Calculated properties

When Pb₄Zn₄Se₂Te₃S₃ (space group Pm) is calculated with DFT (PBEsol), the ρ_calc is 6.848 g/cm^3, the average nearest-neighbour interatomic distance is 2.589 Å, the length of lattice vector a is 7.209 Å, the length of lattice vector b is 4.045 Å, the c-axis lattice parameter is 14.65 Å and the conventional unit cell angle β is 101.4 deg.
We ran hybrid DFT (HSE06) on Mg₃NiAu₂ (space group P4/mmm) and found that its theoretical bandgap energy is 0.00 eV.
We ran PET-OMat-S (machine-learned potential) on CaPt₂ZnGe (space group P4/nmm) (remark: without LO-TO splitting) and found that its highest Γ-point phonon frequency is 250 cm^-1.
When B₅AlN₄P₂ (space group R3) (+1% biaxial strain in the (0001) plane) is calculated with hybrid DFT (HSE06), the electron band mass is 0.72 m_0.
When W₂IrPtNi₂ (space group P4mm) is calculated with WC (remark: doubtful: it includes the strain energy of another functional's geometry), the E_f is -0.04 eV/atom.
When In2GaS (space group Cmcm) is calculated with PET-OMAD-S (machine-learned potential), the V/N is 22.1 Å3/atom.
We ran DFT (LDA) on Nb₅MoRu₄ (space group P4/mmm) (remark: doubtful: it includes the strain energy of another functional's geometry) and found that its E_f is -0.13 eV/atom.
We ran PET-OMat-S (machine-learned potential) on TiTaIrNi₅ (space group Pmm2) (remark: without LO-TO splitting) and found that its highest Γ-point phonon frequency is 263 cm^-1.
We ran DFT (r2SCAN) on AgAuGeO₂ (space group C2/c) (on the lattice of AgAuSnO2) and found that its average nearest-neighbour interatomic distance is 2.007 Å and its mean bond length between the Ge site and its 4 nearest neighbours is 2.132 Å.
When SbBSe (space group R3̄m) is calculated with MS-B86bl, the density of states within about 0.2 eV of the Fermi energy is 0.132 states/eV per atom.
When Ca3Ag2Ga (space group P4/mmm) is calculated with DFT (PBEsol), the density of states within about 0.2 eV of the Fermi energy is 0.609 states/eV per atom, the GH is 22.71 GPa, the Hill Young's modulus EH is 58.37 GPa, the single-crystal elastic constant C13 is 35.87 GPa, the single-crystal elastic constant C44 is 34.25 GPa and the Poisson's ratio νH in the Hill approximation is 0.285.
When Cu₆BiSbSe₈ (space group Amm2) (+3.6% biaxial strain in the (001) plane) is calculated with DFT (PBEsol), the E(ε) − E(0) is 8.730 meV per atom and the mean in-plane stress σ∥ (positive = tensile) is 1.658 GPa.
When BaMoSe₄ (space group I4₁/a) is calculated with DD-r2SCANH, the theoretical lowest direct band-gap energy E_dir is 1.500 eV.
When TaCo8 (space group I4/mmm) is calculated with SevenNet-0 (machine-learned potential), the GH is 62.91 GPa, the Hill Young's modulus EH is 169.6 GPa, the single-crystal elastic constant C11 is 294.0 GPa, the single-crystal elastic constant C12 is 98.39 GPa, the single-crystal elastic constant C13 is 164.8 GPa and the single-crystal elastic constant C33 is 229.8 GPa.
When CoNi₂In₃ (space group P3̄m1) is calculated with hybrid DFT (HSE06) (remark: doubtful: it includes the strain energy of another functional's geometry), the E_f is -0.16 eV/atom.
We ran DFT (r2SCAN) on C₆H₁₁I₃N₂O (space group P2₁/c) (at 2 GPa) and found that its lowest ω_opt(Γ) (< 0 if imaginary) is 15.09 cm^-1.